Simulation summary

formula & space group & case & method & remark & result \\
\hline
Mn4FeCo3 & Immm & (112) surface & DFT-r2SCAN & - & E$_{vac}$ − E$_F$ 4.27 eV \\
GaS(0001)/tetragonal ZrO$_2$(101) heterojunction & - & - & r2SCAN+rVV10 with HSE06 band edges & - & valence band offset (GaS relative to ZrO$_2$) 1.55 eV; conduction band offset (GaS relative to ZrO$_2$) -1.87 eV \\
Mg$_2$Ge(110)/Ba$_3$P$_4$(100) heterojunction, lattice match 2 & - & - & r2SCAN+rVV10 with HSE06 band edges & - & valence band offset (Mg$_2$Ge relative to Ba$_3$P$_4$) 0.477 eV; conduction band offset (Mg$_2$Ge relative to Ba$_3$P$_4$) -0.172 eV \\
ZrMo$_2$(100) on orthorhombic BaTiO$_3$(010) & - & - & r2SCAN+rVV10 & this method failed a lab check: work of separation & ideal work of separation (W$_{sep}$) 2.19 J/m² \\
Fm-3m PbS(100) on Fm-3m NdN(100) & - & - & r2SCAN+rVV10 with HSE06 band edges & 4f levels left out & valence band offset (PbS relative to NdN) 0.0882 eV; conduction band offset (PbS relative to NdN) 0.0363 eV \\
I4/mmm Cs2HgO2(001) on F-43m AlP(100) & - & - & r2SCAN+rVV10 & - & ideal work of separation (W$_{sep}$) 0.571 J/m²; shortest interatomic distance across the interface 1.69 angstrom; interface dipole (ID) -1.43 eV \\
WTeSe/PtSeTe bilayer & - & - & r2SCAN+rVV10 with HSE06 band edges & - & conduction band offset (WTeSe relative to PtSeTe) -0.161 eV \\
BaSiO$_3$(001) on CaMg$_2$Bi$_2$(0001), lattice match 2 & - & - & r2SCAN+rVV10 & - & ideal work of separation (W$_{sep}$) 0.829 J/m²; shortest interatomic distance across the interface 1.95 angstrom; interface dipole (ID) -1.96 eV \\
Ba$_3$Mo$_2$O$_9$ & R$\bar{3}$m & - & DFT-r2SCAN & - & net magnetic moment μ 0.00 μB/atom \\
orthorhombic LaGaO3 (100) on tetragonal Cu2ZnGeS4 (110), fit 2 & - & - & r2SCAN+rVV10 with HSE06 band edges & - & valence band offset (LaGaO$_3$ relative to Cu$_2$ZnGeS$_4$) -1.65 eV; conduction band offset (LaGaO$_3$ relative to Cu$_2$ZnGeS$_4$) 2.20 eV \\
P42/nmc HgI2(001) on Fm-3m CsH(100) & - & - & r2SCAN+rVV10 & - & ideal work of separation (W$_{sep}$) 0.378 J/m²; shortest interatomic distance across the interface 2.49 angstrom; interface dipole (ID) 2.39 eV \\
Al(110) on Lu$_2$Ti$_2$O$_7$(110) & - & - & r2SCAN+rVV10 & - & shortest interatomic distance across the interface 1.79 angstrom; interface dipole (ID) 1.01 eV \\
Zn$_2$SnO$_4$(101) [spinel (111)] on AlGaN$_2$(010) [wurtzite (10-10)] & - & - & r2SCAN+rVV10 & - & ideal work of separation (W$_{sep}$) 2.18 J/m²; shortest interatomic distance across the interface 1.86 angstrom; interface dipole (ID) -1.01 eV \\
V$_3$Bi gate electrode on amorphous ZrO$_2$ & - & - & DFT-r2SCAN & a learned potential made the glass & separated-electrode WF 4.07 eV; rigid work of separation 0.690 J/m² \\
NiS(02$\bar{2}$1) on InP(110) & - & - & r2SCAN+rVV10 & this method failed a lab check: work of separation & ideal work of separation (W$_{sep}$) 1.00 J/m² \\
Sc$_5$GaTe$_4$ & I4/m & - & r2SCAN+rVV10 & - & D$_{calc}$ 5.46 g/cm3; ΔE vs. competing phases 34 meV/atom; cohesive energy 4.62 eV atom⁻¹; total density of states (TDOS) at E$_F$ 0.44 per eV per atom \\
CH/ZrS$_2$ bilayer & - & - & r2SCAN+rVV10 & unreliable, as it has next to no gap & adhesion energy 14.1 meV Å⁻²; interlayer spacing 2.78 angstrom; interfacial dipole shift -0.632 eV \\
P-3m1 Ho2O2Se(0001) on P4/nmm CaHCl(001), fit 2 & - & - & r2SCAN+rVV10 & - & ideal work of separation (W$_{sep}$) 0.266 J/m²; shortest interatomic distance across the interface 3.12 angstrom; interface dipole (ID) 0.263 eV \\
I-42m Zr3GeO8(001) on F-43m BAs(110) & - & - & r2SCAN+rVV10 with HSE06 band edges & - & valence band offset (Zr$_3$GeO$_8$ relative to BAs) -3.98 eV; conduction band offset (Zr$_3$GeO$_8$ relative to BAs) -0.0238 eV \\
Im-3m V(110) on P-3m1 ZrTe2(0001) & - & - & r2SCAN+rVV10 & - & ideal work of separation (W$_{sep}$) 1.74 J/m²; shortest interatomic distance across the interface 2.64 angstrom; ΔΦ (V relative to ZrTe$_2$) -0.103 eV \\
Ga0.4375In0.5625P/Ga0.5In0.5As interface, strained to Ga0.5In0.5As (110) & - & - & HSE06 + SOC & - & conduction band offset (Ga0.5In0.5As relative to Ga0.4375In0.5625P) -0.248 eV; valence band offset (Ga0.4375In0.5625P relative to Ga0.5In0.5As) -0.325 eV; calculated E$_g$(Ga0.4375In0.5625P) 1.25 eV; calculated E$_g$(Ga0.5In0.5As) 0.680 eV \\
YSF(10$\bar{1}$0) on tetragonal BaTiO$_3$(110) & - & - & r2SCAN+rVV10 & - & ideal work of separation (W$_{sep}$) 1.28 J/m²; shortest interatomic distance across the interface 1.97 angstrom; interface dipole (ID) 1.77 eV \\
Im-3m Na(110) on R-3m RbNdS2(10-14) & - & - & r2SCAN+rVV10 & this method failed a lab check: work of separation & ideal work of separation (W$_{sep}$) 0.315 J/m² \\
SiO$_2$/HfO$_2$ (amorphous, oxide dipole layer with Po/Ta = 50/50) & - & - & DFT-r2SCAN & a learned potential made the glass & increase in stack thickness 3.22 angstrom; ΔE per cation vs. crystalline oxide 0.084 eV \\